Computed values

[HSE06 hybrid DFT] monoclinic ordered GeS₀.₃₇₅Se₀.₆₂₅ (space group Pm), Sb_S (site 2 of 3), substituted fraction x = 1/6 (remark: doubtful: it includes the strain energy of another functional's geometry): ΔE_sub = 1.3 eV